Calculated properties

compound & system & theory & remark & stable defect charge from VBM to CBM of amorphous InGaZn4O7 [e] \\
\hline
interstitial hydrogen near the interface between amorphous HfO2 and the underlying amorphous InGaZn4O7 & d = 4.7 Å from interface 1 into a-HfO2, bonding: 1 O (q = +1), 3 Hf (q = -1) & TASK & one site in one model; shallow levels aren't counted & 1 \\